First-principles data

Calculations on a (110)-oriented TiSi2O6 surface in Pbcn, #60 with DFT (r2SCAN) yield a surface energy of 0.55 J/m².